Compound; Symmetry; Theory; Effective mass of electrons [m₀]
FrK2As; Fm-3m; PBEsol; 0.08